At the RPBE level, interstitial C at the metastable form of the coincidence interface of Si-terminated NiSi2(111) with O-terminated α-quartz SiO2(0001) (solute coverage 1 atom per 0.88 nm², 7:4 coincidence cell, 19.1° rotation, SiO2 strained 2.4% and 2.4%) (remark: not checked against measurements; an idealized interface, with no sites tried inside the SiO2; the partner has distorted; the clean interface may be only metastable) shows an energy of the solute at its most stable segregation site minus that at an interstitial site in bulk NiSi2 of -2.27 eV.
At the DFT-r2SCAN level, an interstitial H solute at the [001] Σ5 (210) symmetric tilt grain boundary in C1 NiSi2 (one solute per 1.30 nm² of boundary area) (remark: not checked against measurements) shows an energy of the solute at its most stable segregation site minus that at an interstitial site in bulk NiSi2 of -1.38 eV.
According to DFT-PBEsol, interstitial O at the metastable form of the coincidence interface of Si-terminated NiSi2(111) with N-terminated TiN(111) (solute coverage 1 atom per 0.88 nm², 7:12 coincidence cell, 10.9° rotation, TiN strained -2.8% and -2.8%) (remark: not checked against measurements; an idealized interface, with no sites tried inside the TiN; the clean interface may be only metastable) has an energy of the solute at its most stable segregation site minus that at an interstitial site in bulk NiSi2 of -1.42 eV.
According to DFT-r2SCAN, interstitial H at the Si-terminated NiSi2(111) ∥ Ta-terminated WC-prototype TaN(0001) coincidence interface (solute coverage 1 atom per 0.88 nm², 7:12 coincidence cell, 10.9° rotation, TaN strained -1% and -1%) (remark: not checked against measurements; an idealized interface, with no sites tried inside the TaN) has an energy of the solute at its most stable segregation site minus that at an interstitial site in bulk NiSi2 of -1.95 eV.